Computed values

Within optPBE-vdW, Al1 Ge1 Sc2 Si1 (space group Imm2) is found to have a formation energy of -0.66 eV/atom.
Au2 Hf1 Se5 Sr2 (space group C2/m) was studied in WC (remark: doubtful: it includes the strain energy of another functional's geometry), where its formation energy equals -1.12 eV/atom.
MgZn3Se3Te (space group P3m1) was studied in PET-OMAD-S (machine-learned potential), where its formation energy equals -0.72 eV/atom.
Within DFT-PBEsol, ZrCuSn (space group P-6m2) is found to have a formation energy of -0.42 eV/atom.
Within DFT (r2SCAN), Ir1 Ni1 Si2 (space group Pmn21) is found to have a formation energy of -0.64 eV/atom.
Cl1 Cs2 F1 (space group R-3m) was studied in SevenNet-0 (machine-learned potential), where its formation energy equals -2.30 eV/atom.
PdAuCuZn (space group Pmmm) was studied in rMS-RPBEl, where its formation energy equals -0.33 eV/atom.
Ir3 Ru1 (space group Cmmm) was studied in PET-OMAD-S (machine-learned potential), where its formation energy equals -0.01 eV/atom.
Within r²SCAN+D4, Bi2 O2 Sr2 Te3 (space group C2/m) (remark: doubtful: it includes the strain energy of another functional's geometry) is found to have a formation energy of -1.54 eV/atom.
Within MACE-MPA-0 (machine-learned potential), Ti2HfNbRu4 (space group P4/mmm) is found to have a formation energy of -0.62 eV/atom.
Cu3 S1 Se3 V1 (space group R3m) was studied in hybrid DFT (HSE06), where its formation energy equals -0.64 eV/atom.
Cu1 Ga1 Y2 (space group P4/mmm) was studied in DFT (r2SCAN), where its formation energy equals -0.46 eV/atom.
LaMgGa2Al (space group I-4m2) was studied in DFT (LDA), where its formation energy equals -0.52 eV/atom.
Mg2ZrAu4Ge (space group P4/mmm) was studied in DFT-PBEsol, where its formation energy equals -0.42 eV/atom.
NiCN2 (space group R-3m) was studied in DFT-PBEsol, where its formation energy equals 0.24 eV/atom.
Li2TiO3 (lithium metatitanate) (space group Cmmm) was studied in SevenNet-0+D3(BJ) (machine-learned potential), where its formation energy equals -2.72 eV/atom. Measurements on Li2TiO3 (C2/c) find a formation enthalpy of -1670.7 kJ/mol (298.15 K).
Within DFT (r2SCAN), Rh1 Ti3 (space group Pm-3n) is found to have a formation energy of -0.44 eV/atom.
Ag4 Ba1 Ca1 S4 (space group C2/m) was studied in hybrid DFT (HSE06), where its formation energy equals -1.00 eV/atom.
Cs2SrF4 (space group I4/mmm) was studied in rev-vdW-DF2 (remark: doubtful: it includes the strain energy of another functional's geometry), where its formation energy equals -3.34 eV/atom.
Within WC, HgZnSe2 (space group Cm) (remark: doubtful: it includes the strain energy of another functional's geometry) is found to have a formation energy of -0.43 eV/atom.
Within DFT (r2SCAN), RuRhInSn (space group F-43m) is found to have a formation energy of -0.25 eV/atom.
Within DFT (r2SCAN), Ag1 N1 Pt1 Sr2 (space group P4/mmm) is found to have a formation energy of -0.58 eV/atom.
Cu1 Ge1 Sr1 (space group P-6m2) was studied in PET-OMat-S (machine-learned potential), where its formation energy equals -0.41 eV/atom.
L12 NbIr3 was studied in DFT (LDA), where its formation energy equals -0.62 eV/atom.
Within PET-OMat-S (machine-learned potential), Ga1 La2 Zn1 (space group P4/mmm) is found to have a formation energy of -0.45 eV/atom.
Within r²SCAN+SOC, Cl6 In1 Mg1 Tl1 (space group P312) is found to have a formation energy of -1.60 eV/atom.
Within RPA@PBEsol, Co1 Cr1 N2 (space group P63mc) (remark: doubtful: it includes the strain energy of another functional's geometry) is found to have a formation energy of 0.01 eV/atom.
Within WC, Ag1 Au2 Sn1 (space group P4/mmm) (remark: doubtful: it includes the strain energy of another functional's geometry) is found to have a formation energy of -0.10 eV/atom.
Within rSCAN, Au1 Ir1 O2 (space group P63/mmc) (remark: doubtful: it includes the strain energy of another functional's geometry) is found to have a formation energy of -0.42 eV/atom.
Within OFR2, Ag2 Mg3 Sr1 (space group P6/mmm) is found to have a formation energy of -0.19 eV/atom.
Ge2 Si3 (space group P63/mmc) was studied in DFT (r2SCAN), where its formation energy equals 0.47 eV/atom.
Within optB88-vdW, La1 P1 Rh1 (space group I41md) is found to have a formation energy of -1.29 eV/atom.